Computed values

With r2SCAN, we obtain for indium at the (101̄2)[12̄10] symmetric tilt grain boundary in hcp ruthenium (substituting for Ru 1.9 Å from the boundary plane, one solute atom per 0.69 nm²) (remark: this method missed its lab check) a segregation energy from a substitutional site in bulk Ru (negative if bound) of -0.14 eV.